DFT results

At the DFT-HSE06 level, Cs1 Mg1 Rb1 Se2 (I-4m2) shows a calculated band gap of 2.0 eV.